First-principles data

We ran r2SCAN+rVV10 on the reaction O-Si(SiCl3)Cl2* + H2O → O-SiCl2(OH)* + SiHCl3 (co-reactant's ligand exchange; following O-H* + Si2Cl6 → O-Si(SiCl3)Cl2* + HCl; the grafted Si is bonded to one O of the surface; SiCl3 = trichlorosilyl) on α-cristobalite SiO2(101) with 4.9 single silanols per nm² (1.63 nm² cell) (remark: this method missed its lab check on barriers; a higher saddle may lie on the way; other bonds change too) and found that its E(TS) − E(adsorbed reactants) is 1.81 eV, its relative energy of the TS (separated reactants = 0) is 1.13 eV and its reverse barrier from the adsorbed products is 2.52 eV.
We ran RPBE//r2SCAN+rVV10 on the reaction Si-H* + La(iPrCp)3 → Si-La(iPrCp)2* + iPrCpH (ligand exchange on a hydrogen-ended surface) on hydrogen-passivated Si(100)-2×1 surface with one H bonded to each dimer Si atom (computational cell spanning 1.18 nm^2) (remark: not checked against measurements; crowded by its periodic images) and found that its E(TS) − E(adsorbed reactants) is 1.82 eV, its relative energy of the TS (separated reactants = 0) is 2.28 eV and its reverse barrier from the adsorbed products is 0.22 eV.
When the etch step (*Ge)GeH2(OH) + HF(g) → *GeH + GeH2F(OH)(g) (HF breaking the last Ge-Ge back bond) on (111)-oriented germanium in which every top surface atom carries one H atom (lateral cell size: 1.25 nm²) is calculated with rev-vdW-DF2//r2SCAN+rVV10 (remark: r2SCAN+rVV10 missed its lab check on barriers), the E(TS) − E(adsorbed reactants) is 1.86 eV, the relative TS energy (separated reactants = 0) is 1.34 eV and the reverse barrier from the adsorbed products is 1.57 eV.
We ran rev-vdW-DF2//r2SCAN+rVV10 on the reaction F* + H* → HF(g) (recombinative desorption) at two top atoms that face each other across a trough (Si-F and Ge-H) on otherwise H-terminated Si(110) (1.25 nm² simulation cell) (remark: r2SCAN+rVV10 missed its lab check on barriers; the saddle may be that of another motion) and found that its barrier height is 2.54 eV, its reverse barrier from the adsorbed products is 0.02 eV and its effective energy barrier including the desorption step (largest climb from any state to any later state) is 2.90 eV.
When the reaction N-H* + Sb(OEt)3 → N-Sb(OEt)2* + EtOH (first ligand exchange) on β-Si₃N₄(0001) surface with 6.0 NH₂/nm² and 6.0 NH/nm² (1.50 nm² simulation cell) is calculated with RPBE//r2SCAN+rVV10 (remark: r2SCAN+rVV10 missed its lab check on barriers), the surface reaction barrier from the adsorbed reactant, E_act is 1.14 eV, the saddle-point energy relative to the separated reactants is 1.59 eV, the reverse barrier from the adsorbed products is 1.02 eV and the effective energy barrier including the desorption step (largest climb from any state to any later state) is 1.59 eV.
When the reaction Ta-N + H2 → Ta-H + H-N of one molecule with one Ta-N bond in a-Ta₃N₅ (at the bond with the lowest TS energy found) is calculated with PBE0-D3(BJ) on r2SCAN+rVV10 geometries (remark: barely checked against measurements; a learned potential made the glass; probably about 0.2 eV too low, to judge by coupled cluster on molecules; the search is unsure in glasses with a metal; the attacked bond doesn't fully break), the reaction barrier measured from the molecule's most stable state beside the bond is 0.29 eV.
We ran HSE06-D3(BJ)//r2SCAN+rVV10 on the reaction SiH3(g) + H* → SiH4(g) (abstraction by a radical) at a surface Si atom on H-covered 3C-SiC(001) 2×1 surface (1.52 nm² simulation cell) (remark: r2SCAN+rVV10 missed its lab check on barriers; a barrierless path may exist) and found that its surface reaction barrier from the adsorbed reactant, E_act is 0.24 eV, its saddle-point energy relative to the separated reactants is -0.16 eV, its reverse barrier from the adsorbed products is 0.25 eV and its effective energy barrier including the desorption step (largest climb from any state to any later state) is 0.24 eV.
When the ligand transfer O* + TiF4 → O-TiF3* + F*, which hands F to a top Al atom (originally bonded to 3 O) on amorphous Al₂O₃ at zero adsorbate coverage (in-plane supercell area: 1.11 nm2) is calculated with rev-vdW-DF2//r2SCAN+rVV10 (remark: not checked against measurements; a higher saddle may lie on the way; one patch of a glass that a learned potential made), the forward activation barrier starting from the adsorbed reactant is 0.51 eV and the transition-state energy vs. reactants at infinite separation is -1.83 eV.